Simulation summary

r2SCAN gives MoN6Sc5 (C2/m, No. 12) a ΔE_f of -1.90 eV/atom.